First-principles data

Mg2SeS (Cm) by GGA-PBEsol -> formation enthalpy -1.32 eV atom⁻¹
In5GaTe6, 2D sheet by GGA-PBEsol -> formation enthalpy -0.26 eV atom⁻¹
YAg4In (F-43m) by DFT-LDA -> formation enthalpy -0.30 eV atom⁻¹
C15 HfNi2 (Fd-3m) by GGA-PBE -> formation enthalpy -0.48 eV atom⁻¹
In3GaN4 (Pm) by PET-OMat-S (machine-learned potential) -> formation enthalpy -0.07 eV atom⁻¹
ScGaO3 (C2/m) by DFT-LDA (remark: doubtful: it includes the strain energy of another functional's geometry) -> formation enthalpy -3.02 eV atom⁻¹
NaLi5MnCl8 (Immm) by MACE-MPA-0 (machine-learned potential) -> formation enthalpy -1.77 eV atom⁻¹
Ge2C3Si3 (P3m1) by GGA-PBE -> formation enthalpy 0.22 eV atom⁻¹
K6InAs3 (P21/m) by r2SCAN+D3(BJ)-ATM (remark: doubtful: it includes the strain energy of another functional's geometry) -> formation enthalpy -0.57 eV atom⁻¹
In2BAlN4 (I-4) by r²SCAN -> formation enthalpy -0.57 eV atom⁻¹
InGaNAs (P3m1) by revPBE+D3(BJ) (remark: doubtful: it includes the strain energy of another functional's geometry) -> formation enthalpy 0.24 eV atom⁻¹
TiTaAlC (P63mc) by PET-MAD-S 1.6 (machine-learned potential) -> formation enthalpy -0.75 eV atom⁻¹